According to r²SCAN, a vacancy–Mg defect pair (V_Al–Mg_Al) in rhombohedral perovskite lanthanum aluminate (charge -2, atom: O with 1 O at 1.49 Å and 3 La at 2.32 to 3.21 Å, 1.6 Å from the defect) has an O Bader charge q (ground state) of -0.71 e and an O Bader charge variation ΔQ with respect to the perfect lattice of 0.84 e.
According to r²SCAN, Cl on O's site next to Ga on Al's site in alpha-Al2O3 (R-3c) (charge -1) has a Bader charge of one O atom 4.3 Å from the defect center of -1.67 e and a Bader charge of one O atom 5.0 Å from the defect center of -1.67 e.